Simulation summary

We ran RPBE-D3//r2SCAN+rVV10 on adsorption system of H$_{2}$ on hydroxylated HfO$_{2}$(001) (monoclinic phase), 7.6 bridging OH nm^-2 (undissociated, 0.95 molecules/nm²) (remark: not checked against measurements) and found that its adsorption energy, defined as E(adsorbate/surface) − E(surface) − E(free adsorbate) is -0.13 eV.

When Mo interstitial in a-ZrSiO$_{4}$ (in the +5 charge state, mean over the most stable site of each cell) is calculated with DFT-r2SCAN (remark: this method missed its lab check; a learned potential made the glass), the nearest-neighbor distance of Mo is 1.77 Å.

We ran r2SCAN+rVV10 on rev-vdW-DF2 geometries on an ordered monolayer of the alcohol C4H10O (R-OH → RO* + ½ H2, R = butyl) on clean Pt(111) (remark: this kind of calculation missed its lab check) and found that its grafting density σ with minimum energy per molecule (σ = 3.75, 4.28 or 5) is 3.75 molecules/nm².

When the etch step (*Ge)2GeF2 + HF(g) + HF(g) → (*Ge)GeF3 + *GeH + HF(g) (HF breaking the Ge-Ge back bond, with a second HF as the proton's relay; once the site has reacted with 1 HF) on Ge(100)-(2×1), with one H on each dimer atom (1.28 nm² cell) is calculated with transition-state theory on r2SCAN+rVV10 (remark: this method missed its lab check on barriers; a lower path may exist), the base-10 logarithm of the first-order rate constant in s⁻¹ for reaction of the adsorbed reactant at 25 °C is -20.9, the base-10 logarithm of the first-order rate constant in s⁻¹ for reaction of the adsorbed reactant at 250 °C is -6.4 and the base-10 logarithm of the first-order rate constant in s⁻¹ for reaction of the adsorbed reactant at 600 °C is 1.3.

We ran DFT-r2SCAN on an O atom (bonded to 2 In and 1 Zn; 3.40 Å from the defect) at interstitial H (charge -1; as H on metal; nearest metals Zn at 1.6 Å, In at 2.4 Å, Ga at 2.9 Å, In at 3.0 Å and In at 3.0 Å) in amorphous In-Ga-Zn oxide (In:Ga:Zn = 4:1:1) (remark: such values missed their lab check; a learned potential made the glass; usually not the lowest form at this charge) and found that its ¹⁷O QCC (C_Q) is 5.27 MHz and its asymmetry parameter η of the electric field gradient tensor is 0.73.

We ran r2SCAN+rVV10//rev-vdW-DF2 on the reaction ZrCpCl3* + SiI3* → ZrCpCl2* + SiClI3* on Si-terminated ZrSi2(021) (axes c < a < b) (remark: the same calculation in rev-vdW-DF2 missed its lab check; the saddle has no imaginary mode on a rigid slab; close to its periodic image, so may depend on the cell's size; a lower path, on which other bonds change too, may exist) and found that its activation energy relative to the separately adsorbed reactants is 1.13 eV.

We ran DFT-HSE06 on a Li$_\text{i}$-Mn$_\text{Ga}$ pair in GaN (gallium mononitride) (charge +1, spin 2, about C1 symmetry, nucleus: Mn with 4 N at 1.91 to 2.13 Å and 1 Li at 2.35 Å, part of the defect and with the most spin) (remark: transition-metal guests' couplings missed their lab check; the orbital term is left out, and may be large) and found that its isotropic hyperfine constant a of ⁵⁵Mn is -83.7 MHz and its axial hyperfine constant b(⁵⁵Mn) (A∥ = A$_{iso}$ + 2b) is 20.2 MHz.

When a shorted capacitor of wurtzite Al0.67Sc0.33N (0001) between Ti-ended TiN(111) electrodes (8 cation planes thick, ordered alloy with zigzag chains of the rarer cation, rock-salt TiN strained to fit the film, single domain, with In in place of all the outermost cations at its top interface, polarized away from the top interface) is calculated with RPBE on r2SCAN+rVV10 geometries (remark: not checked against measurements; the electrode is strained by up to 5.6%; an interface reacted), the normal component of the electric field within the film (negative if directed against the polarisation) is -1.2 MV/cm.

We ran HISS + one-dimensional multiphonon theory with HSE06 coupling on C on La's site in hexagonal La2O3 (P-3m1) (net spin 1 μB at charge -2 and 2 μB at charge -3, in a metastable form at charge -3) (remark: it has rearranged away from the named sites; one charge is never the lowest (negative U); the same atoms are lower as another defect; such values missed their lab check badly, and real capture can be far faster) and found that its σ$_{n}$(T = 300 K) for direct multiphonon capture of an electron at a defect of charge -2 is 1.1e-18 cm².

When Ti on Hf's site next to a vacancy of Si in HfSiO4 (I41/amd) (charge -3, spin 1/2, about Cs symmetry, nucleus: Hf with 8 O at 1.97 to 2.40 Å, 2.12 Å from the atom with the most spin) is calculated with DFT-HSE06 (remark: the isotropic part lacks core polarization), the ¹⁷⁷Hf principal hyperfine coupling constant (smallest in magnitude) is -0.81 MHz, the ¹⁷⁷Hf HFC principal value A$_{ii}$ (second largest in magnitude) is -1.65 MHz and the ¹⁷⁷Hf principal hyperfine coupling constant (largest in magnitude) is 3.14 MHz.

We ran r2SCAN + Kubo-Greenwood on PBEsol geometries on titanium atoms randomly occupying tantalum lattice sites in Ta (elemental tantalum) (Im$\bar{3}$m, no. 229) (defect-to-lattice-site ratio 6.0:100, frozen ions, orientationally averaged) (remark: spin-orbit coupling, which is left out, would probably raise it) and found that its ρ$_{0}$ is 4.2 μΩ·cm and its ρ$_{res}$/c (c = defect concentration) is 0.70 μΩ cm per % of sites.

When an N vacancy near the interface of SiO2 on Si3N4 (model 2) (a-SiO$_{2}$ side, 0.4 Å from interface 2, site with 3 Si nearest neighbors) is calculated with HISS (remark: one site in one model; a metastable level in HSE06; includes a wider rearrangement of the stack; the defect moves or rebonds away from this site; the same calculation in HSE06 missed its lab check), the defect level (+1/0) above E$_{V}$ of a-Si$_{3}$N$_{4}$ is 3.37 eV.

When an orthorhombic (Pca2_1) ZrO$_{2}$(111) ferroelectric capacitor with Ru(0001) electrodes at zero bias (6 cation planes thick, hcp Ru strained to fit the film, abrupt single-domain model, polarization counted from cubic fluorite, with 1/2 O removed and 1/2 F added for each outermost cation at its top interface, polarized toward the top interface) is calculated with LDA on r2SCAN+rVV10 geometries (remark: not checked against measurements), the electron barrier shift ΔΦ$_{e}$ at the upper interface (nonstoichiometric minus stoichiometric) is -0.12 eV.

When an O atom (bonded to 3 In at 2.05 to 2.15 Å) in amorphous In-Ga oxide (In:Ga = 3:1) (defect-free, quenched sample 7) is calculated with HSE06 on r2SCAN geometries (remark: such values missed their lab check; a learned potential made the glass), the ¹⁷O QCC (C_Q) is 4.62 MHz.

When the SrO-terminated (001) surface of tetragonal SrTiO$_{3}$, bare before adsorbing 0.8 HBr per nm² (simulation cell with a 1.21 nm² cross-section parallel to the surface) is calculated with r2SCAN+rVV10, the HOMO level of the slab's upper half relative to vacuum is -5.37 eV and the LUMO energy of the top half of the slab with respect to the vacuum level is -2.86 eV.

When thermal ALD of Co on Co(0001) from Co(Me-amd)2, then N2O (doses: 10 Pa for 2 s then 100 Pa for 10 s, with 5 s purges, Me-amd: N,N'-dimethylacetamidinate) is calculated with a mean-field microkinetic model on rev-vdW-DF2 (worse than guessing on published processes) (remark: this model missed its lab check; may miss an oxide, with no Hubbard U; the model has no sink for the precursor's carbon, so any that stays limits growth; saturation is unsure, as dense layers rebuild the surface; self-limited growth), the net per-cycle Co growth at 300 °C is 2.3 atoms/nm² and the net per-cycle Co growth at 400 °C is 4.5 atoms/nm².